Q: What does rev-vdW-DF2 give for O₂* → 2 O* on Ir(100) (remark: it probably has a faster way to split)?
A: The r‡(O–O), breaking bond is 1.61 Å, the imaginary frequency of the transition state (magnitude, rigid slab) is 447 cm⁻¹, the q_ads(TS), net Bader charge is -0.82 e and the ZPE difference between transition state and initial state is -0.03 eV.